Computed values

compound & symmetry & case & functional & remark & result \\
\hline
V_N carrying 2 extra H atoms near the Si$_{3}$N$_{4}$ interface with the polar faces of Al$_{0.25}$Ga$_{0.75}$N & - & 1.2 Å into the a-Si$_{3}$N$_{4}$ layer from interface 1 with the (0001) metal face of Al$_{0.25}$Ga$_{0.75}$N & TASK & one site in one model; a metastable level in HSE06; the defect moves or rebonds away from this site; the same calculation in HSE06 missed its lab check & E(+3/+2) − E$_{V}$, with E$_{V}$ of Al$_{0.25}$Ga$_{0.75}$N 1.73 eV \\
OH-terminated α-Al$_{2}$O$_{3}$(0001) with 15.3 bridging OH nm⁻² & - & band of the bend of OH bonded to two Al and Zn (the 2nd highest in wavenumber of 3 such; one mode per cell) at the reacting site after the step O-SiMe3* + ZnEt2 → O-ZnEt* + SiMe3Et (earlier: SiMe3(NMe2) binds at O-H and loses NMe2 as HNMe2), 1.4 nm² per periodic cell & r2SCAN+rVV10 & not checked against measurements; the product may have lower forms & surface-normal component of the infrared intensity per cell 37 km/mol \\
Ir & Fm-3m & dissolved Rh & optB86b-vdW on r2SCAN geometries & the same calculation in r2SCAN missed its lab check on differences between solutes & equilibrium E$_{a}$ for diffusion via vacancies, from the ground-state site 4.31 eV \\
Al(acac)I adsorbed on Al-terminated NiAl(100) & - & acac: acetylacetonate & rev-vdW-DF2 & - & q$_{Bader}$(ads) -2.41 e; adsorption-induced work function shift Δφ for a surface area of 1.0 nm² per adsorbate -0.04 eV; harmonic ν$_{max}$ of the adsorbate 3037 cm^-1 \\
F-doped amorphous Ga-Zn-O (one F_O, Ga:Zn = 5:1) & - & in place of an O atom that had three Ga nearest neighbors at 1.87, 1.93 and 1.95 Å & DD-PBE0 & a learned potential made the glass; not checked against measurements; one site in one model; includes a lasting rearrangement of the glass & Fermi level, counted upwards from the conduction band minimum, at which the ion takes two electrons and parts into a neutral O vacancy and a distant ion (charge +1) -0.41 eV \\
chlorinated m-HfO$_{2}$($\bar{1}$11) with 2.3 singly coordinated and 6.9 bridging Cl per nm² & - & one impact of a neutral 15 eV Ar atom, incident along the normal, aimed at a point 0.1 Å from the highest Hf atom, on a line that passes 0.10 Å from Hf at the top and 1.27 Å from O 1.5 Å below the top, slab at 0 K & RPBE molecular dynamics & not checked against measurements; one trajectory, not a mean & largest depth attained by Ar along the inward normal from the uppermost host atom (negative above it) -1.76 Å; greatest recoil energy of any of the slab's atoms 2.98 eV \\
Pd$_{2}$Si & P$\bar{6}$2m, No. 189 & Sb diffusion via vacancies, on the Pd sublattice, in a pair with one Pd vacancy & optB86b-vdW on r2SCAN geometries & not checked against measurements; the whole cell distorts, so it may depend on the cell's size; an upper bound; activation energies built on it missed their lab check & migration energy in the (001) plane 1.24 eV; upper bound on the barrier to 3D long-range migration, E$_{m}$ 2.36 eV; highest saddle-point energy for solute jumps, relative to the most stable solute–vacancy pair 1.17 eV \\
indium zinc oxide (amorphous, 1 In per 3 Zn) & - & Zn atom (bonded to 4 O; 2.45 Å from the defect) at interstitial H (charge +1; as a hydroxyl; nearest metals Zn at 2.4 Å, Zn at 2.5 Å, In at 2.6 Å, In at 2.7 Å and In at 2.7 Å) & r²SCAN & not checked against measurements; a learned potential made the glass; without the cell's charged background, about 0.2 eV higher per unit of positive charge; with the core hole its sign may differ & Zn 1s binding energy shift in the initial-state approximation, relative to the Zn mean in the pristine film 0.02 eV; Zn 1s BE shift (initial state only, same atom, defective minus pristine) 0.15 eV \\
first intermediate in the aqueous cleavage of the Si-O bond of SiF-O at a bridgehead of the cage Si(OSiH2O)3SiH (a cluster model of SiO2) by HF & - & 3 further explicit waters, etchant at 1 mol/L, associative path; at this point: adduct & ωB97M-V/SMD//B3LYP-D4 & - & Wiberg bond index of the Si–O bond to the leaving group 0.67; IAO charge on the central Si atom 1.95 e; net atomic charge of the leaving O from IAO population analysis -1.02 e \\
C on Si's site with added H near the interface of nitrided SiO2 on the polar faces of 4H-SiC & - & 0.7 Å from interface 1 into the 4H-SiC, Si-face (0001) 4H-SiC in contact with nitrided SiO$_{2}$ & HSE06 & one site in one model; not checked against measurements & E$_{b}$ (positive = bound) vs. H_i at 4.9 Å depth in 4H-SiC, E$_{F}$ = E$_{CBM}$ of 4H-SiC 2.29 eV \\
reaction AlH3(N(CH3)3)* → AlH3* + N(CH3)3* on Al/Co-terminated CoAl(110) precovered with 3.3 PF3 per nm² & - & slab cell with a surface area of 0.91 nm² & harmonic transition-state theory on rev-vdW-DF2 & this method missed its lab check on clean surfaces' barriers; no saddle, and the path may rise further; may be too fast, as any rise to the separated fragments isn't counted & log10(k$_{1}$/s⁻¹), forward step, T = 200 °C 4.2; log10(k$_{1}$/s⁻¹), forward step, T = 300 °C 6.1; log10(k$_{1}$/s⁻¹), forward step, T = 400 °C 7.4; base-10 logarithm of the reaction probability per incident gas molecule at 300 °C, if not blocked by the layer 0.0 \\
α-quartz SiO$_{2}$(0001) with 9.7 geminal silanols per nm² & - & band of the O-H stretch of hydrogen-bonded OH bonded to Si (the higher in wavenumber of 2 such; one mode per cell) at the reacting site before the step O-H* + SiMe3(NMe2) → O-SiMe3* + HNMe2, 1.4 nm² per periodic cell & r2SCAN+rVV10 & such values missed their lab check in r2SCAN+rVV10; rough for a hydrogen-bonded group & anharmonic wavenumber estimated from a Morse potential 3350 cm^-1 \\
amorphous form of GaF$_{3}$ & - & reaction Ga(Me2amd)* + F* + H(Me2amd)(g) → Ga(Me2amd)2* + HF(g) (Me2amd = N,N'-dimethylacetamidinate) at a top Ga atom (originally bonded to 5 F), 1.39 nm² slab cell & rev-vdW-DF2//r2SCAN+rVV10 & not checked against measurements; one site of one small amorphous model & energy of reaction for ligand uptake -0.29 eV \\
indium gallium oxide (amorphous, 1 In per 1 Ga) & - & O atom (bonded to 2 In and 1 Ga; 3.58 Å from the defect) at an O vacancy (charge +2; the missing O was bonded to 2 In and 1 Ga; nearest metals In at 2.1 Å, In at 2.7 Å, Ga at 3.0 Å, Ga at 3.0 Å and Ga at 3.2 Å) & LAK on r2SCAN geometries & such values missed their lab check; a learned potential made the glass; includes a lasting rearrangement of the glass & oxygen-17 quadrupolar coupling C_Q 5.52 MHz \\
the aqueous oxidation of the Si-Si bond of SiH2(OH)-SiH3 (a cluster model of silicon) by peracetic acid with HF & - & 3 further explicit waters, etchant at 1 mol/L, its parts already together, multistep oxidation & PBE0-D3(BJ)/SMD//B3LYP-D4 & this method missed its lab check & ΔG(separated reactants → reactant complex) at 25 °C 17.7 kJ/mol; ΔG‡(TS1) vs. separated reactants (Si–O formation + H transfer, 25 °C) 64.5 kJ/mol; Gibbs free energy of the intermediate (adduct) relative to the separated reactants at 25 °C 62.5 kJ/mol; Gibbs energy at 25 °C of the 2nd TS (forming bond Si–O, breaking bonds Si–Si and O–O, 3 hydrogen transfers) minus that of the separated reactants 71.2 kJ/mol; ΔG$_{PC}$ relative to isolated reactants (T = 25 °C) -503.0 kJ/mol \\
InP & - & substitutional Tc impurity at the In site, spin-polarized, total moment 2 μB at charge state +2 and 1 μB at charge state +1 & HSE06 + one-dimensional multiphonon theory & other routes probably dominate; such values missed their lab check badly, and real capture can be far faster & hole-capture cross section of the +1 charge state at room temperature, direct multiphonon process 5.6e-20 cm²; hole-capture cross section of the +1 charge state at 150 K, direct multiphonon process 3e-20 cm²; hole-capture cross section of the +1 charge state at 450 K, direct multiphonon process 6.9e-20 cm²; C$_{p}$ (300 K, direct multiphonon capture, defect charge q = +1 before capture) 7.9e-13 cm³/s; local Arrhenius activation energy of the cross-section for capturing a hole at charge +1, near 300 K 0.02 eV \\